DFT results

An O atom (of a hydroxyl; neighbours Ga at 1.94 Å (which has 4 O), Zn at 2.08 Å (4 O), In at 2.46 Å (5 O); H at 0.979 Å; 0.98 Å from the defect) at interstitial H (charge -1; as a hydroxyl; nearest metals Ga at 2.4 Å, In at 2.4 Å, Zn at 2.4 Å, In at 2.7 Å and Ga at 3.4 Å) in amorphous InGaZnO4 (cooled at 3 K/ps) was studied in r2SCAN ΔSCF (remark: a learned potential made the glass; metals trap two of the electrons, and in HSE06 such forms are almost never as stable as charge +1; includes a lasting rearrangement of the glass; without the cell's charged background, about 0.2 eV higher per unit of positive charge), where its core-level O 1s binding-energy shift (relative to its element's mean in the defect-free film) equals 2.14 eV.